First-principles data

compound & system & theory & remark & result \\
\hline
free pair of neutral sulfur and rubidium atoms & lowest state found, φ defined by V(r) = (Z_1Z_2e²/4πε_0r)φ(r) & scalar-relativistic r²SCAN & not checked against measurements & screening function φ(0.2 Å) 0.257; screening function φ(0.25 Å) 0.197; screening function φ(0.3 Å) 0.154; screening function φ(0.35 Å) 0.124; screening function φ(0.4 Å) 0.102; screening function φ(0.45 Å) 0.0846 \\
an isolated pair of neutral Be and Bi atoms & lowest electronic state found, the interaction energy over the bare nuclei's repulsion & scalar-relativistic r²SCAN & not checked against measurements; lacks spin-orbit coupling, which matters here & screening function φ(1.4 Å) 0.00332; screening function φ(1.5 Å) 0.00230; screening function φ(1.6 Å) 0.00150; screening function φ(1.8 Å) 0.000427; screening function φ(2 Å) -0.000127; screening function φ(2.2 Å) -0.000393 \\
free pair of neutral hydrogen and titanium atoms & lowest state found, φ defined by V(r) = (Z_1Z_2e²/4πε_0r)φ(r) & scalar-relativistic r²SCAN & not checked against measurements; r2SCAN's free Ti atom has a configuration that isn't the lowest in CCSD(T) & screening function φ(1.4 Å) -0.00757 \\
an isolated pair of neutral Rh and Ta atoms & lowest electronic state found, the interaction energy over the bare nuclei's repulsion & scalar-relativistic r²SCAN & not checked against measurements; lacks spin-orbit coupling, which matters here & screening function φ(1.8 Å) -0.000105; screening function φ(2 Å) -0.000194 \\